First-principles data

| crystal | space group | theory | spin splitting ΔEVB [meV] | VB spin-splitting coefficient α [eV Å] | conduction-electron spin splitting [meV] | conduction-band spin-splitting coefficient α [eV Å] |
|---|---|---|---|---|---|---|
| Cs2In3Cl5 | C2/m | r²SCAN + SOC | 0.00 | 0.00 | 0.00 | 0.00 |